Computed values

Crystal, Space group, System, Functional, Remark, Result
InGaAlSb2As, C2, -, PBEsol, doubtful: the gap is so narrow that the bands may be inverted, mean electron mass 0.02 m_e
gallium phosphide (GaP), -, "(110) facet, 11.7-Å-thick slab", PBE, -, mean distance to the nearest neighbour 2.362 Å; distance between the film's outermost nuclei 10.16 Å; shortest distance between two atoms 2.343 Å